Simulation summary

Within DFT (LDA), a slab cut parallel to the (100) plane of SrIn2Bi (about 10 Å thick, orientation given in the ordered crystal's axes, with thallium in place of the outermost indium) is found to have a WF of 3.32 eV. Cr2Rh3 (I4/mmm, tetragonal) was studied in DFT (PBEsol), where its lowest zone-center optical phonon frequency (negative if imaginary) equals 113.4 cm-1.